Calculations on PbBrF(001)/Ca₄Sb₂O(001) with r2SCAN+rVV10 yield a W_sep of 0.387 J m⁻², a shortest interatomic distance across the interface of 3.03 Å and a dipole potential step across the interface of 0.648 eV.
Calculations on BeTe(110)/Ca₂V₂O₇(001) with r2SCAN+rVV10 yield a W_sep of 0.745 J m⁻², a shortest interatomic distance across the interface of 1.54 Å and a dipole potential step across the interface of -0.193 eV.
With r2SCAN+rVV10, we obtain for Pm-3m TiIr3(100) on Fm-3m Cu(100), fit 2 a W_sep of 4.09 J m⁻², a shortest interatomic distance across the interface of 2.41 Å and a work function difference (TiIr₃ minus Cu) of 0.569 eV.
With r2SCAN+rVV10, we obtain for Zr₃O(0001)/MgBr₂(0001), coincidence cell 2 (remark: this method failed a lab check: work of separation) a W_sep of 0.226 J m⁻².